the NaCl(100)/ZnCN2(100) heterojunction, coincidence cell 2 was studied in r2SCAN+rVV10 with HSE06 band edges, where its VBO (NaCl − ZnCN2) equals -1.22 eV and its CBO (NaCl − ZnCN2) equals 0.547 eV.
Within r²SCAN, a PtRh electrode on Al2O3 (remark: a learned potential made the glass) is found to have a work function of the separated electrode of 5.05 eV and an unrelaxed work of separation of 1.22 J/m^2.
Experimentally, Pd on Ga2O3 (β) has a Schottky barrier for electrons of 1.28 eV (single crystal, (010) face, 300 K, C-V). rhombohedral Ga2O3(0001) with a Pd(111) overlayer was studied in r2SCAN+rVV10 with HSE06 band edges (remark: this method failed a lab check: a barrier's change between two metals on one substrate), where its electron injection barrier equals 1.84 eV and its hole injection barrier equals 2.80 eV.
PbTe(100) with a BaSe(100) overlayer, coincidence cell 2 was studied in r2SCAN+rVV10, where its work of separation W_sep equals 0.411 J/m^2, its shortest nearest-neighbor distance across the interface equals 3.00 Å and its interface dipole (ID) equals -0.754 eV.
Within r2SCAN+rVV10, InGaTeO6 in No. 150 is found to have a shear modulus G of 83 GPa and a tensile modulus of 216 GPa.
Within r2SCAN+rVV10, CaSb2O6(11-20) with a hexagonal Co(10-11) overlayer is found to have a shortest nearest-neighbor distance across the interface of 1.86 Å and an interface dipole (ID) of -0.412 eV.
Within r²SCAN, YRu2Si2 in No. 139 is found to have a net magnetization of 0.00 Bohr magnetons per atom.
Within HSE06+SOC, In0.625Ga0.375As/GaAs0.0625Sb0.9375 on InP(001) is found to have a CBO (GaAs0.0625Sb0.9375 − In0.625Ga0.375As) of 0.907 eV, a VBO (In0.625Ga0.375As − GaAs0.0625Sb0.9375) of -0.754 eV, a calculated band gap Eg of In0.625Ga0.375As of 0.536 eV and a calculated band gap Eg of GaAs0.0625Sb0.9375 of 0.688 eV.